dicobalt hexacarbonyl tert-butylacetylene adsorbed on fluorinated bixbyite Y2O3(111), with 3.1 bridging F per nm², molecularly adsorbed at 0.52 per nm² / r2SCAN+rVV10 (remark: a bond of the surface opens) / surface distortion energy 5.53 eV / distortion energy of the adsorbate, E_dist,ads 2.79 eV / interaction energy of the deformed adsorbate and surface -9.95 eV / non-local dispersion part of the adsorption energy -0.75 eV
N(CH₃)₃ release from AlH₃(N(CH₃)₃)* on Ru(0001) precovered with 11.8 F per nm², leaving AlH₃* and N(CH₃)₃*, 1.02 nm² surface supercell / harmonic transition-state theory on optB88-vdW//rev-vdW-DF2 (remark: the same calculation in rev-vdW-DF2 missed its lab check on clean surfaces' barriers; an adsorbed state may be short-lived; it may split as it lands; only an estimate, as no saddle converged; may be too fast, as any rise to the separated fragments isn't counted) / log10(k_f/s⁻¹) at 200 °C -13.9 / log10(k_f/s⁻¹) at 300 °C -9.0 / log10(k_f/s⁻¹) at 400 °C -5.6
diamond-cubic germanium, N–Sn defect pair (NGe–SnGe), spin-polarized, total moment 0 μB at charge state +1 and 1 μB at charge state 0 / DD-r2SCAN (remark: depends on the cell's size; such values missed their lab check) / Franck–Condon relaxation energy in charge state +1 after a vertical transition from charge state 0 0.03 eV / mean number of phonons emitted (Huang–Rhys factor) on relaxing in charge state +1 from the charge 0 geometry 1.7 / effective harmonic phonon energy of the q = +1 potential energy curve in the +1/0 configuration coordinate diagram 18 meV / Franck–Condon relaxation energy in charge state 0 after a vertical transition from charge state +1 0.03 eV / mean number of phonons emitted (Huang–Rhys factor) on relaxing in charge state 0 from the charge +1 geometry 1.7 / effective harmonic phonon energy of the q = 0 potential energy curve in the +1/0 configuration coordinate diagram 18 meV
hexagonal La2O3 (P-3m1), Ge on La's site next to a vacancy of La, charge -1, spin 1/2, about C1 symmetry / PBEsol on HSE06 geometries (remark: this charge is never the stable one) / total germanium spin population 0.00 electrons / total lanthanum spin population -0.01 electrons / total oxygen spin population 1.01 electrons
hexagonal gallium mononitride, Mg–Mn defect pair (MgGa–MnGa), charge 0, spin 3/2, about Cs symmetry, nucleus: Mg with 4 N at 2.02 to 2.12 Å, part of the defect, 3.18 Å from the atom with the most spin / r2SCAN on HSE06 geometries / e²qQ/h for ²⁵Mg 6.91 MHz / spin density integrated over the atom's Voronoi cell 0.004 electrons
CoCl₂(10-14) with a single CoCl₂ unit added, reaction CoI* + Cl* + HI(g) → CoI2* + HCl(g) at the added Co atom (originally bonded to 4 Cl), surface unit cell of 1.49 nm² / rev-vdW-DF2//r2SCAN+rVV10 (remark: not checked against measurements; its electronic state is in doubt) / reaction energy ΔE for taking up the ligand -0.32 eV
EtNH2 adsorbed on bare monoclinic HfO2(-111), molecularly adsorbed at 0.76 per nm² / RPBE-D3//r2SCAN+rVV10 / adsorption energy (negative if bound) -1.48 eV
tungsten(IV) selenide, recoiling Se atom, 2H, atom with 3 W neighbours, 168-atom supercell, 0 K, lattice constants from r2SCAN+rVV10, PKA direction ≈3° from [11-20], 47° from the direction to a bonded neighbour, path passing 0.2 Å from the Se atom 3.3 Å along it / r2SCAN molecular dynamics / peak kinetic energy of the most energetic secondary recoil for a primary recoil of 27.1 eV 11.7 eV / peak kinetic energy of the most energetic secondary recoil for a primary recoil of 29.7 eV 13.7 eV